AgCo in P-6m2 by WC (remark: doubtful: it includes the strain energy of another functional's geometry) => ΔH_f 0.50 eV per atom
hexagonal WSi2 in P6222, +2.4% biaxial strain in the (0001) plane by PBE => E_strain 17.86 meV atom⁻¹, half-trace of the in-plane stress tensor (compression negative) 8.400 GPa
GeSi in P3m1 by PET-OMAD-S (machine-learned potential) => lowest Γ-point phonon frequency excluding acoustic modes (imaginary reported as negative) 53.20 cm⁻¹
CNSc2 in R-3m by r2SCAN => volume 12.1 A^3/atom
CGe2Si in Pmm2, at 12 GPa by PET-MAD-S 1.6 (machine-learned potential) => volume 15.2 A^3/atom
OSb2Sr4 in I4/mmm, on the lattice of Sr4As2O by r2SCANh => theoretical bandgap 1.57 eV
Ga2Ni2Sn in P4/mbm by PBEsol => average DOS within approximately ±0.2 eV of the Fermi level 0.440 states/eV per atom
Au2Hf in I4/mmm by r2SCAN => volume 18.3 A^3/atom
HfN3NbZr in P3m1, +0.8% biaxial strain in the (0001) plane by PBEsol => average DOS within approximately ±0.2 eV of the Fermi level 0.357 states/eV per atom, E_strain 2.041 meV atom⁻¹, half-trace of the in-plane stress tensor (compression negative) 3.701 GPa
Sr2MgWO6 in I4/m, +2% biaxial strain in the (001) plane by PBEsol => E_strain 6.810 meV atom⁻¹, half-trace of the in-plane stress tensor (compression negative) 4.551 GPa
CaCu2O4 in I41/a, -4.5% biaxial strain in the (001) plane, other dimensions held by PBEsol => electron effective mass m* 2.44 m_e
Cd3O5Zn2 in R-3m, on the lattice of Mg3Zn2O5 by PBEsol => electron effective mass m* 0.21 m_e
Ag3In in P-3m1, -1.2% biaxial strain in the (0001) plane by WC => average DOS within approximately ±0.2 eV of the Fermi level 0.263 states/eV per atom
Co4NiSi10 in Immm, +1.6% biaxial strain in the (001) plane by AM05 => average DOS within approximately ±0.4 eV of the Fermi level 0.299 states/eV per atom
InN2Sc in R-3m, +1.5% biaxial strain in the (0001) plane by PBEsol => lattice strain Δd/d_0 of the (0001) planes -0.851 %
C3Sn in Imm2 by PBEsol => density ρ 6.143 g cm⁻³, nearest-neighbor distance averaged over all atoms 1.682 Å, lattice constant a 2.750 Å, b 10.77 Å, lattice parameter c 5.650 Å, average Sn-site bond length (4 nearest neighbors) 2.322 Å
MoSTe in P-3m1, +3% biaxial strain in the (0001) plane by PBE+D3(BJ) => lattice constant a 3.418 Å, lattice parameter c 12.75 Å, density ρ 6.579 g cm⁻³, nearest-neighbor distance averaged over all atoms 2.535 Å, minimum first-shell distance around S 2.443 Å, largest S–ligand distance in the first coordination shell 2.443 Å
Co3RuSi4 in R3, +1% biaxial strain in the (0001) plane by PBE => volume 11.7 A^3/atom
Sb2SeTe2, sheet by PBE (remark: doubtful) => VBM depth below vacuum 5.03 eV
TaOBrI, sheet by PBE (remark: doubtful) => electron affinity χ 4.11 eV
Gd2MoO8Si in I-4, +1.5% biaxial strain in the (001) plane by PBEsol => largest on-site spin moment 6.787 Bohr magnetons, E_strain 4.649 meV atom⁻¹, half-trace of the in-plane stress tensor (compression negative) 4.325 GPa
MnFePd2 in I-4m2 by WC => average DOS within approximately ±0.2 eV of the Fermi level 0.671 states/eV per atom, mean Fermi velocity ⟨v_F⟩ 3.052 10⁵ m/s, near-E_F spin polarization 49.48 %, largest on-site spin moment 3.500 Bohr magnetons
YBCO (YBa2Cu3O7), +2% uniaxial strain along [100] by r2SCAN => largest Y–ligand distance in the first coordination shell 2.397 Å, mean ε_trans -0.679 %
Cu2MgO4V in P-6m2, -1.5% biaxial strain in the (0001) plane by PBE (remark: doubtful) => lattice strain Δd/d_0 of the (0001) planes 1.745 %
Cu3MnNi4 in I4/mmm, +0.5% biaxial strain in the (001) plane by PBE => average DOS within approximately ±0.2 eV of the Fermi level 0.935 states/eV per atom, near-E_F spin polarization -27.45 %, largest on-site spin moment 3.335 Bohr magnetons, E_strain 0.232 meV atom⁻¹, half-trace of the in-plane stress tensor (compression negative) 0.656 GPa
Ge2Ni3Pt5Si6 in Pm, +2.25% uniaxial strain along [100], other dimensions held by PBE => average DOS within approximately ±0.4 eV of the Fermi level 0.315 states/eV per atom, E_strain 6.068 meV atom⁻¹, axial stress under uniaxial loading (tensile positive) 5.653 GPa
MgO6Sn5 in P4mm, +1.5% biaxial strain in the (001) plane by CHGNet 0.3.0+D3(BJ) (machine-learned potential) => volume 16.8 A^3/atom
AlAsIn7P7 in Pm by r2SCAN => hole eff. mass (directional harmonic avg.) 0.198 m_e
ilmenite-type O3SnZn by PBE+D3 (remark: doubtful: it includes the strain energy of another functional's geometry) => ΔH_f -1.63 eV per atom
Sc5N4P in I4/m, +0.75% biaxial strain in the (001) plane by PBE => average DOS within approximately ±0.2 eV of the Fermi level 0.063 states/eV per atom, E_strain 1.576 meV atom⁻¹, half-trace of the in-plane stress tensor (compression negative) 2.733 GPa
Al3GaH12 in R-3m by PBEsol => ΔH_f 0.04 eV per atom
Al2AsInP2 in Imm2 by PBE => theoretical minimum direct energy gap 1.528 eV